| formula | symmetry | functional | result |
|---|---|---|---|
| SmInS3 | Pnma, No. 62 | DFT (r2SCAN) | electronic permittivity 8.45 |
| Li2ZnNb4O12 | P1, No. 1 | DFT (r2SCAN) | electronic permittivity 5.05; lowest optical vibration at Γ 89 cm⁻¹; highest vibration at Γ, with the longitudinal shift 910 cm⁻¹; lowest polar vibration 89 cm⁻¹; static birefringence 2.08 |
| Ag2S3 | C2/c, No. 15 | hybrid DFT (HSE06) | electronic permittivity 4.75; lowest optical vibration at Γ 15 cm⁻¹; highest vibration at Γ, with the longitudinal shift 493 cm⁻¹ |
| LiNb13O33 | C2/m, No. 12 | r2SCANh | electronic permittivity 4.59; lowest optical vibration at Γ -247 cm⁻¹; highest vibration at Γ, with the longitudinal shift 1033 cm⁻¹ |
| ScInSe2 | R-3m, No. 166 | DFT (r2SCAN) | electronic permittivity 10.48; lowest optical vibration at Γ 42 cm⁻¹; highest vibration at Γ, with the longitudinal shift 291 cm⁻¹ |
| CuSc5S8 | F-43m, No. 216 | DFT (r2SCAN) | electronic permittivity 7.31; lowest optical vibration at Γ 98 cm⁻¹; highest vibration at Γ, with the longitudinal shift 406 cm⁻¹; mean frequency of the polar vibrations 237 cm⁻¹ |
| Bi3AlO6 | Cmc21, No. 36 | r2SCANh | electronic permittivity 5.01; lowest optical vibration at Γ -102 cm⁻¹; highest vibration at Γ, with the longitudinal shift 817 cm⁻¹ |
| BaGe7N10 | Pc, No. 7 | DFT (PBEsol) | electronic permittivity 5.12; lowest optical vibration at Γ 23 cm⁻¹; highest vibration at Γ, with the longitudinal shift 959 cm⁻¹; mean frequency of the polar vibrations 43 cm⁻¹ |